Σ25 (710)[001] symmetric tilt grain boundary in bcc W
functional: r2SCAN
closest W-W approach: 2.58 Å